{"compound": "Sc4Zn3AgSn4", "space_group": "Imm2", "method": "DFT (r2SCAN)", "density [g/cm³]": 6.589, "mean distance to the nearest neighbour [Å]": 2.789, "lattice constant a [Å]": 4.604, "lattice constant b [Å]": 13.18, "lattice constant c [Å]": 7.964, "mean distance from the Ag site to its 3 nearest neighbours [Å]": 2.681}